Relaxed structures from a DFT study of a free-standing (010) film of 6 cation layers cut from polar orthorhombic (Pca21) ZrO2; polar axis c, at +1.5% biaxial strain, bare

They can include metastable forms, forms that only their symmetry keeps from distorting, and reference structures, such as a clean host or a free molecule. Many lattices were held, and may come from another functional. Learned potentials proposed many of the starting structures, and made any amorphous part.

A film (24 O and 12 Zr atoms), relaxed in r2SCAN+rVV10:
36
Lattice="5.1609 0 0 0 5.3522 0 0 0 29.2" pbc="T T F"
O 0.043 1.129 7
O 2.624 3.805 7
Zr 3.977 2.426 7.832
Zr 1.396 5.102 7.832
O 2.484 1.294 8.634
O 5.065 3.97 8.634
O 4.728 1.716 9.74
O 2.147 4.392 9.74
Zr 3.207 0.569 10.577
Zr 0.627 3.246 10.577
O 2.095 2.046 11.438
O 4.676 4.722 11.438
O 4.875 2.313 12.375
O 2.295 4.989 12.375
Zr 1.136 1.153 13.249
Zr 3.716 3.829 13.249
O 2.582 2.291 14.129
O 0.002 4.967 14.129
O 0.22 2.002 15.067
O 2.801 4.678 15.067
Zr 4.296 0.502 15.943
Zr 1.715 3.178 15.943
O 2.805 1.683 16.81
O 0.225 4.359 16.81
O 0.028 1.387 17.768
O 2.608 4.063 17.768
Zr 3.711 2.575 18.624
Zr 1.13 5.252 18.624
O 2.65 1.048 19.457
O 0.07 3.724 19.457
O 0.408 0.625 20.568
O 2.988 3.302 20.568
Zr 1.901 1.756 21.369
Zr 4.482 4.432 21.369
O 3.13 0.46 22.2
O 0.549 3.136 22.2
